Calculated properties

formula, symmetry, system, functional, remark, result
alpha-Al2O3, R-3c, "H_i-Ca_Al, charge -1, spin 1/2, about C1 symmetry, nucleus: Al with 6 O at 1.84 to 1.98 Å and 1 H at 1.91 Å, 1.91 Å from the atom with the most spin", DD-PBE0 on HSE06 geometries, this charge is never the stable one; the isotropic part lacks core polarization, a_iso(²⁷Al) -30.2 MHz; axial part b of the aluminum-27 hyperfine interaction (A∥ = A_iso + 2b) 3.26 MHz
TaCl5 adsorbed on α-cristobalite SiO2(101) with 4.9 F per nm², -, "coverage 0.61 per nm², intact", RPBE-D3//r2SCAN+rVV10, not checked against measurements, "electronic adsorption energy ΔE_ads, exothermic negative -0.38 eV"
N_O + H near the interface of amorphous SiO2 on amorphous InGaZnO4, -, "in the amorphous InGaZnO4, 6.5 Å away from interface 1", TASK, one site in one model; one charge is only metastable; the glass itself may hold the carrier; the passivant doesn't stay bonded at the defect; includes a wider rearrangement of the stack; an unsure charge correction; the same calculation in HSE06 missed its lab check, thermodynamic transition level ε(+5/+4) relative to the valence band maximum of amorphous InGaZnO4 2.56 eV
cubic InP, F-43m, "C_P-C_P, charge +1, spin 1/2, about Cs symmetry, nucleus: In with 1 C at 2.35 Å, 2 P at 2.61 Å and 1 In at 3.08 Å, 3.75 Å from the atom with the most spin", HSE, this charge is never the stable one; the isotropic part lacks core polarization, isotropic part of the ¹¹⁵In hyperfine interaction 866 MHz; b(¹¹⁵In) (A∥ = a + 2b) 29.7 MHz
aqueous acid–base equilibrium [Sn(H3SiO4)(OH)3(H2O)2] ⇌ H⁺ + [Sn(H3SiO4)(OH)4(H2O)]⁻, -, "ligand, in any protonation state: silicate", DLPNO-CCSD(T)/CBS//B3LYP-D4 plus ωB97M-V/SMD solvation with no outer waters and a literature proton hydration energy, the same calculation in ωB97M-V/SMD missed its lab check; the method's mean absolute error on like measurements is 4.4 log units, pK_a at 25 °C 4.3
m-HfO2, -, "Ti_Hf-Si_Hf, charge +1, spin 1/2, about C1 symmetry, nucleus: Si with 5 O at 1.70 to 1.88 Å, part of the defect, 1.77 Å from the atom with the most spin", r2SCAN on HSE06 geometries, "a lower, rearranged state exists; the isotropic part lacks core polarization", ²⁹Si isotropic hyperfine coupling constant 17.8 MHz; anisotropic ²⁹Si hyperfine constant b (A∥ = a + 2b) -0.52 MHz
bixbyite In2O3, -, "As_O, 1E20 defects/cm3 of charge +3, As shifted off its lattice site (interstitial-like, adjacent vacancy), phonon scattering by carriers not included", PBEsol (partly with r2SCAN force constants) + T-matrix and Boltzmann transport, the same calculation in r2SCAN missed its lab check on dopants that give free carriers; the defect's scattering is probably a little low, mean defect-induced phonon scattering rate at 0.5 THz 0.44 ns⁻¹; mean defect-induced phonon scattering rate at 1 THz 13 ns⁻¹; mean defect-induced phonon scattering rate at 1.5 THz 160 ns⁻¹; mean defect-induced phonon scattering rate at 2 THz 150 ns⁻¹; mean defect-induced phonon scattering rate at 3 THz 170 ns⁻¹; mean defect-induced phonon scattering rate at 4 THz 150 ns⁻¹
MgZnSe2, P-4m2, "Li_i, ordered alloy", r2SCAN+rVV10 with HSE06 band edges + a hydrogenic model with r2SCAN's band mass, a lower state may be missing; the host's gap may be too narrow, (+1/0) donor level above the valence band 2.90 eV; (+1/0) donor level below the conduction band 0.04 eV
clean GaP(110), -, "reaction AsH2C(CH3)3(g) → AsHC(CH3)3* + H* (dissociative adsorption; AsHC(CH3)3 goes to the Ga atom and H to the P atom) at two bonded surface atoms (bare Ga and bare P), 1.25 nm² cell", RPBE//r2SCAN+rVV10, not checked against measurements, adsorption energy E_ads of the reactant (negative = exothermic) -0.12 eV; energy of reaction from isolated reactants to product -0.18 eV
amorphous InZnO_x (In/Zn = 1/3), -, "O atom (neighbours Zn at 2.05 Å (which has 5 O), In at 2.13 Å (6 O), In at 2.14 Å (6 O), In at 2.28 Å (6 O); 2.55 Å from the defect) at an O vacancy holding one H (charge -1; as H on metal; the missing O was bonded to 1 In and 3 Zn; nearest metals Zn at 1.3 Å, In at 2.0 Å, Zn at 2.1 Å, Zn at 2.3 Å and Zn at 3.1 Å)", LAK on r2SCAN geometries, "such values missed their lab check; a learned potential made the glass; it may ionize in a larger cell; metals trap two of the electrons, and in HSE06 such forms are almost never as stable as charge +1", C_Q (e²qQ/h) of ¹⁷O 2.49 MHz; ηQ 0.57
amorphous 3:1:1 indium-gallium-zinc oxide, -, "O atom (bonded to 1 In and 2 Ga; 3.33 Å from the defect) at an O vacancy holding one H (charge -1; as H on metal; the missing O was bonded to 3 In and 1 Ga; nearest metals Ga at 1.6 Å, In at 1.8 Å, In at 2.3 Å, In at 2.7 Å and In at 3.4 Å)", r²SCAN, "not checked against measurements; a learned potential made the glass; metals trap two of the electrons, and in HSE06 such forms are almost never as stable as charge +1; without the cell's charged background, about 0.2 eV higher per unit of positive charge; with the core hole its sign may differ", "initial-state O 1s core-level shift (CLS) from the mean O binding energy in the defect-free film 0.14 eV; initial-state contribution to the O 1s binding energy shift, referenced to the same atom with no defect present -0.06 eV"
Al4Sb3As, P-43m, "Li_i, ordered alloy", r2SCAN+rVV10, -, Bader charge on Li for defect charge state q = +1 0.88 e